Simulation summary

Calculations on tetragonal Ba2BiTaO6 (I4/m) with an optimally tuned hybrid (PBE-based, with a spin-orbit correction) yield a computed smallest vertical gap minus fundamental gap at the optimally tuned hybrid level of 0.00 eV.
Calculations on trigonal Ca2PbI6 (P-31m) with r²SCAN+rVV10 yield a volume of 41.0 Å³ per atom.